Task: estimate the DFT (r2SCAN) result for Cs3PO4 in No. 62.
Answer: static k value 8.5

Experimentally, KNO3 (niter, Pnma) has a static permittivity of 5.
Task: estimate the DFT (r2SCAN) result for phase III KNO3.
Answer: static k value 4.4

Task: estimate the r2SCAN+rVV10 result for LiBF4 in No. 63.
Answer: static k value 5.2

Task: estimate the r2SCAN+rVV10 result for SrNa3B5O10 in No. 2.
Answer: static k value 7.0

Task: estimate the DFT (r2SCAN) result for Li7TaO6 in R3.
Answer: static k value 12.3

Q: What does hybrid DFT (HSE06) give for Fr2SiF6 in No. 225?
A: The static k value is 5.9.

Task: estimate the r2SCAN+rVV10 result for PdBeNaBr5 in No. 6.
Answer: static k value 5.6

Task: estimate the DFT (r2SCAN) result for stannite HgCu2GeS4 in No. 121.
Answer: static k value 15.4

Q: What does DFT (PBEsol) give for TlPaO4 in P-4m2?
A: The static k value is 55.1.

Task: estimate the r2SCAN+rVV10 result for Be2LiF5 in No. 20.
Answer: static k value 3.5

Q: What does DFT (r2SCAN) give for Sc2Se3 in No. 162?
A: The static k value is 23.0.

Task: estimate the DFT (r2SCAN) result for Sr5Au2O8 in I4/mmm.
Answer: static k value 13.2

Task: estimate the DFT (r2SCAN) result for orthorhombic AgSCN.
Answer: static k value 7.4

Q: What does r2SCAN+rVV10 give for ZrBr4 in No. 65?
A: The static k value is 14.1.

In the lab, Nb2Ca2O7 (monoclinic, P21) shows a static permittivity of 45 (constant strain, 33 component).
Q: What does DFT (r2SCAN) give for Nb2Ca2O7 in No. 9?
A: The static k value is 100.3.

Task: estimate the r2SCAN+rVV10 result for ZnKAs in No. 194.
Answer: static k value 11.6

Task: estimate the DFT (r2SCAN) result for hexagonal BiPO4 in No. 152.
Answer: static k value 20.9

Task: estimate the r2SCAN+rVV10 result for Cd2Cl3 in No. 12.
Answer: static k value 6.6

Task: estimate the r2SCAN+rVV10 result for 3R-ZrCl2 in No. 160.
Answer: static k value 9.2

Task: estimate the DFT (r2SCAN) result for TiPdSr2O6 in No. 12.
Answer: static k value 45.7

Task: estimate the r2SCAN+rVV10 result for CdGaAlTe4 in I-4.
Answer: static k value 10.6

Task: estimate the r2SCAN+rVV10 result for K3Au3P2 in R-3m.
Answer: static k value 13.2

Task: estimate the DFT (r2SCAN) result for TlCuHfSe3 in Cmcm.
Answer: static k value 44.8

Task: estimate the DFT (r2SCAN) result for CsAlO2 in Fd-3m.
Answer: static k value 11.3

Task: estimate the r2SCAN+rVV10 result for Ba4OI3Cl3 in P63mc.
Answer: static k value 8.5

Task: estimate the r2SCAN+rVV10 result for spinel In5CuS8.
Answer: static k value 12.9

Task: estimate the r2SCAN+rVV10 result for TlSeCN in No. 57.
Answer: static k value 17.9

Q: What does DFT (r2SCAN) give for Sr2(CO3)F2 in Cm?
A: The static k value is 7.8.

Task: estimate the DFT (r2SCAN) result for LiCaN in P4/nmm.
Answer: static k value 25.6

Task: estimate the hybrid DFT (HSE06) result for ScCa2AsO6 in No. 148.
Answer: static k value 27.9

Task: estimate the DFT (r2SCAN) result for NaSi2BO6 in No. 88.
Answer: static k value 8.3

Task: estimate the r2SCAN+rVV10 result for KAsF6 in No. 148.
Answer: static k value 4.2